First-principles data

compound  system  functional  remark  minimum principal static relative permittivity  intermediate principal static dielectric constant  largest principal zero-frequency dielectric constant
Al/Ta co-substituted rutile TiO2 (1 Al and 1 Ta per 8 f.u., each replacing one Ti)  lowest-energy config. found, zero-stress cell, s.g. Cm, ideal-rutile axes a ≤ b, monodomain, const. strain, 0 K  r2SCAN+rVV10 with PBEsol's Born charges and ε∞  this method missed its lab check; the cell is polar, so this may be a frozen ferroelectric's response; undoped rutile TiO2 comes out much too soft  85.3  89.0  146
anatase TiO2 with 2 Sc for Ti and 1 W for Ti in 16 formula units  lowest arrangement found, stress-free, space group C2, the ideal anatase cell's axes a ≤ b, single domain at 0 K and fixed strain  DFT-PBEsol  the same calculation in r2SCAN+rVV10 missed its lab check; a very soft mode makes the permittivity uncertain along one axis; functionals give different space groups  24.8  124  138
anatase TiO2 with 1 Nd for Ti and 1 F for O in 8 formula units  lowest arrangement found, stress-free, space group Cm, the ideal anatase cell's axes a ≤ b, single domain at 0 K and fixed strain  DFT-PBEsol  the same calculation in r2SCAN+rVV10 missed its lab check; a very soft mode makes the permittivity uncertain along one axis; functionals disagree over twofold along one direction; the cell is polar, so this may be a frozen ferroelectric's response  26.0  40.1  488
BaSnO3 perovskite  (110) film at -2% biaxial strain, space group Imma, pseudocubic axes a ≤ b, single domain at 0 K and fixed strain  DFT-PBEsol  not checked against measurements; functionals give different space groups  17.4  19.3  19.3
perovskite CaHfO3  (110) film at 0% biaxial strain, space group P-1, pseudocubic axes a ≤ b, single domain at 0 K and fixed strain  DFT (LDA)  not checked against measurements  23.3  25.1  43.6
anatase TiO2 supercell of 8 formula units with 1 Ti replaced by Mg and 1 O vacancy  lowest-energy ordering found, stress-free Cm structure, ideal anatase setting with a ≤ b, clamped single-domain response at 0 K  r2SCAN+rVV10 with PBEsol's Born charges and ε∞  this method missed its lab check; the anatase cell is probably only metastable; the cell is polar, so this may be a frozen ferroelectric's response  19.4  38.5  65.2
perovskite-phase SrTiO3 with Zr occupying 1 of the Ti sites in 4 formula units  (111) film clamped to the lattice of SrRuO3, space group P1, pseudocubic axes a ≤ b ≤ c, single domain at 0 K and fixed strain  DFT (LDA)  the same calculation in r2SCAN+rVV10 missed its lab check; a very soft mode makes the permittivity uncertain normal to the film; functionals disagree over twofold along one direction; for one orientation of the dopants; the cell is polar, so this may be a frozen ferroelectric's response; omits the quantum motion that keeps real SrTiO3 non-polar  62.0  190  369
rutile-structured TiO2 with 2 aluminum substituted for titanium and 1 missing oxygen atom per 8 formula units  lowest-energy configuration found, (101) film under +2% biaxial strain, space group P1, ideal rutile axes, single domain, 0 K, constant strain  DFT (LDA)  the same calculation in r2SCAN+rVV10 missed its lab check; undoped rutile TiO2 comes out much too soft  27.0  30.1  80.4